Formula; Symmetry; System; Functional; E_f [eV per atom]; measured
hexagonal InGaO3; P63/mmc; -; BLYP; -1.7; -
TiB; Pnma; -; r2SCAN+rVV10; -0.9; formation enthalpy = -160.25 kJ/mol (298 K)
PbB4O7; Pmn21; on the r2SCAN structure; RPA; -2.5; formation enthalpy = -2858 kJ/mol, or -2.468 eV/atom (298 K)
KAsSe2; Cc; -; DFT-HSE06; -0.7; -